First-principles data

With r2SCAN, we obtain for AlZnCuBa (R3m, No. 160) a formation energy of -0.3 eV/atom.

With HSE06, we obtain for cadmium silicon diphosphide (I4̄2d, No. 122) (biaxially strained by -0.75% in the (001) plane) an electron effective mass of 0.33 m_e.

With GAM, we obtain for FeCrH (Pmma, No. 51) (biaxially strained by -0.75% in the (100) plane) a calculated band gap of 0.0 eV.

Calculations on Cd₂Hg₂S₃Te (P4mm, No. 99) with HLE17 yield a density of states within about 0.2 eV of the Fermi level of 0.139 states/eV per atom.

Calculations on WCrO₄ (P1̄, No. 2) with BLYP yield a density of states within about 0.4 eV of the Fermi level of 0.159 states/eV per atom, a spin polarisation near the Fermi level of 44.08 % and a largest spin moment on one atom of 2.687 μB.

Calculations on LiRb₂AsF₆ (Fm3̄m, No. 225) (-1.2% [001] uniaxial strain) with PBEsol yield an energy relative to the unstrained cell of 0.219 meV/atom and a uniaxial stress, positive in tension of -0.408 GPa.

Calculations on fcc argon (Fm3̄m, No. 225) with PET-OMat-S+D3(BJ) (machine-learned potential) yield a volume of 39 Å³/atom.

Calculations on Sr2Pt3AuGa4 (P-4m2) (-1% biaxial strain in the (001) plane) with MACE-MPA-0 (machine-learned potential) yield a volume of 21 Å³/atom.

Calculations on AgCuTiF₈ (P3m1, No. 156) (at a pressure of 16 GPa) with HSEsol (remark: doubtful) yield a largest spin moment on one atom of 0.863 μB.

Calculations on Ga₂NiRh₃ (P3̄m1, No. 164) (-2% [11̄00] uniaxial strain) with PBEsol yield a magnetic moment of 0.2 μB/atom.

With r2SCAN, we obtain for PdPt2AgO6 (Cmmm) (+2.4% biaxial strain in the (001) plane, other dimensions held) a reflectance at 589 nm of 37.24 %, a refractive index at 589 nm of 3.592, an extinction coefficient at 589 nm of 1.345, a refractive index at 193 nm of 1.524 and an extinction coefficient at 193 nm of 1.486.

Calculations on Li₅NI₂ (Immm, No. 71) (same cell size and shape as Li₅NBr₂) with r2SCAN (remark: doubtful) yield a hole mass (harmonic mean over directions) of 2.659 m_e.

With PBEsol, we obtain for GaIrCa₂O₆ (C2/m, No. 12) (biaxially strained by -0.75% in the (010) plane) a density of states within about 0.2 eV of the Fermi level of 0.553 states/eV per atom, a spin polarisation near the Fermi level of -33.14 %, a largest spin moment on one atom of 0.855 μB, an energy relative to the unstrained cell of 1.402 meV/atom and a mean in-plane stress, positive in tension of -2.472 GPa.

With vdW-DF2, we obtain for Ti₄CuMg₃N₈ (P1, No. 1) (same cell size and shape as Mg₃CdTi₄N₈) a calculated band gap of 0.0 eV.

With PET-MAD-S 1.6 (machine-learned potential), we obtain for AgRa2ReO6 (Fm-3m) a volume of 16 Å³/atom.

Calculations on V₂Ti₂C₃ (R3m, No. 160) (+2% (0001) biaxial strain, out-of-plane dimension fixed) with WC yield a density of states within about 0.2 eV of the Fermi level of 0.535 states/eV per atom.

With PBEsol, we obtain for Hf3Zr3PtLi (R3) an elastic constant C33 of 118.9 GPa, an elastic constant C44 of 39.42 GPa, a Poisson's ratio (Hill average) of 0.430, a longitudinal speed of sound in a polycrystal of 3.538 km/s, a transverse speed of sound in a polycrystal of 1.242 km/s and an elastic Debye temperature of 155.6 K.

With HSE06, we obtain for NbW₂ (Cmcm, No. 63) a volume of 16 Å³/atom.

Calculations on Cd₃SnSTe₃ (P3m1, No. 156) (biaxially strained by +0.8% in the (112̄0) plane) with HSE06 yield a strain normal to the (11-20) plane of -0.798 %.

With vdW-DF2, we obtain for In₂Al₄As₃Bi₃ (P3m1, No. 156) (remark: without LO-TO splitting) a highest zone-center phonon of 309 cm-1.

Calculations on CuSrOF (P4/nmm, No. 129) with PBEsol yield a formation energy of -2.1 eV/atom.

With r2SCAN, we obtain for Au₂Na₄I₅Cl (C2/m, No. 12) a formation energy of -1.1 eV/atom.

Calculations on GaY (Cmcm, No. 63) with HSE12s yield a calculated band gap of 0.0 eV.

With r2SCAN, we obtain for SnFeNbLi (F4̄3m, No. 216) (biaxially strained by +1% in the (001) plane) an energy relative to the unstrained cell of 2.391 meV/atom and a mean in-plane stress, positive in tension of 2.807 GPa.